{"formula": "tetragonal intermetallic Fe8Co", "sg": "I4/mmm, No. 139", "xc": "PBEsol", "volume [Å³/atom]": 10.9}
{"formula": "intermetallic Ba4Au3", "case": "(10-11) film, film thickness ~9 Å", "xc": "r2SCAN", "work function [eV]": 2.46}
{"formula": "orthorhombic intermetallic ScCu2Ag3", "sg": "Imm2, No. 44", "xc": "HSE06", "calculated band gap [eV]": 0.00}
{"formula": "trigonal NbMo2Se2Te4", "sg": "P3m1, No. 156", "case": "neutral tellurium vacancy (V_Te) (site 3 of 4), 36-site supercell, all Δμ = 0 relative to the elemental phases", "xc": "mBEEF", "remark": "doubtful: it includes the strain energy of another functional's geometry", "formation energy [eV]": 2.47}
{"formula": "monoclinic Ba6NO3F2 (010)", "sg": "C2/m, No. 12", "case": "17.6-Å-thick slab", "xc": "HSE06", "calculated band gap [eV]": 0.00}
{"formula": "HfZr2S3Se3", "case": "arsenic replacing sulfur (As_S) in a sheet, 1/12 substitution", "xc": "LDA", "calculated widest gap near the Fermi level [eV]": 0.528, "calculated gap between filled and empty levels [eV]": 0.000}
{"formula": "intermetallic MoIrAl", "case": "(001) film, t_film ≈ 11 Å, surface ∥ parent {10-10}_hex, Ge replacing the outermost Al", "xc": "HISS", "density of states within about 0.2 eV of the Fermi level [states/eV per atom]": 0.316}
{"formula": "tetragonal intermetallic MoCoPt14", "sg": "P4/mmm, No. 123", "xc": "optPBE-vdW", "density of states within about 0.4 eV of the Fermi level [states/eV per atom]": 1.231, "spin polarisation near the Fermi level [%]": -9.50, "largest spin moment on one atom [μB]": 2.016}
{"formula": "SrRu2O6", "sg": "P-31m", "case": "Mn substituting for Ru, 1 in 6", "xc": "mBEEF", "remark": "doubtful: the moment doesn't fit the electron count, so bands are partly filled on this k-mesh", "calculated gap between filled and empty levels [eV]": 0.000}
{"formula": "monoclinic ordered Ba1.5Sr0.5CuSi2O7", "sg": "Cm, No. 8", "xc": "AM05+U", "largest spin moment on one atom [μB]": 0.768}
{"formula": "tetragonal GdOs2Si2 (gadolinium osmium silicide)", "sg": "I4/mmm, No. 139", "xc": "PBEsol+U+SOC", "density of states within about 0.4 eV of the Fermi level [states/eV per atom]": 0.570, "largest spin moment on one atom [μB]": 6.868, "largest orbital moment on one atom, in size [μB]": 0.004}
{"formula": "InTaO4", "sg": "I41md", "case": "neutral O vacancy (next to 1 In and 2 Ta), 24-atom cell", "xc": "MVS", "median energy of the optical transitions [eV]": 7.200}
{"formula": "orthorhombic HfTi2O (hafnium titanium oxide)", "sg": "Cmmm, No. 65", "xc": "HSEsol+SOC", "calculated band gap [eV]": 0.00}
{"formula": "monoclinic intermetallic Mg6Pt5Au", "sg": "P2/m, No. 10", "case": "neutral gold antisite on the magnesium site (Au_Mg) (next to 2 Au, 4 Mg and 6 Pt), 24-site supercell, all Δμ = 0 relative to the elemental phases", "xc": "r²SCAN+rVV10", "remark": "doubtful: it includes the strain energy of another functional's geometry", "formation energy [eV]": 1.26}
{"formula": "cubic intermetallic Y2RuNi (110)", "sg": "Fm-3m, No. 225", "case": "9.5-Å-thick slab", "xc": "r²SCAN+rVV10", "surface energy [J/m2]": 1.66}
{"formula": "GaSb", "sg": "I-4m2", "case": "(100) surface, 8.2 Å film", "xc": "HSE06", "calculated band gap [eV]": 0.00, "expt.": "bulk GaSb (cubic, F-43m): band gap = 0.72 eV (300 K)"}
{"formula": "tetragonal intermetallic TaFe4Al3 (110)", "sg": "P4/mmm, No. 123", "case": "8.3-Å-thick slab", "xc": "PBEsol", "magnetic moment [μB/atom]": 0.47}
{"formula": "tetragonal intermetallic Ti5PtZn2 (100)", "sg": "I4/mmm, No. 139", "case": "5.7-Å-thick slab", "xc": "HISS", "calculated band gap [eV]": 0.00}
{"formula": "rhombohedral Sc2CoSnO6 (scandium cobalt tin oxide)", "sg": "R3, No. 146", "case": "nitrogen replacing oxygen (N_O) (site 1 of 2), 1/24 substitution", "xc": "r²SCAN+rVV10", "remark": "doubtful: it includes the strain energy of another functional's geometry", "substitution energy [eV]": 4.38}
{"formula": "LiCN", "sg": "Pnma", "case": "(010) surface, 9.1 Å film", "xc": "HSE12", "remark": "doubtful: it includes the strain energy of another functional's geometry", "surface energy [J/m2]": 0.14}
{"formula": "Sr2BiI", "sg": "R-3m", "case": "(11-20) surface, 9.7 Å film", "xc": "HSEsol", "calculated smallest direct gap [eV]": 1.248}
{"formula": "monoclinic intermetallic Fe2Ir (110)", "sg": "C2/m, No. 12", "case": "5.3-Å-thick slab", "xc": "HISS", "remark": "doubtful: it includes the strain energy of another functional's geometry", "surface energy [J/m2]": 2.22}
{"formula": "tetragonal BaZrO3 (barium zirconium oxide)", "sg": "I4/mcm, No. 140", "xc": "revM11", "calculated widest gap near the Fermi level [eV]": 10.49, "calculated gap between filled and empty levels [eV]": 10.49, "expt.": "BaZrO3 (cubic perovskite, Pm-3m): band gap = 5.3 eV"}
{"formula": "tetragonal LaRh2GaGe (lanthanum rhodium gallium germanide)", "sg": "I4mm, No. 107", "case": "silicon replacing gallium (Si_Ga), 1/5 substitution", "xc": "BLYP", "density of states within about 0.4 eV of the Fermi level [states/eV per atom]": 0.534}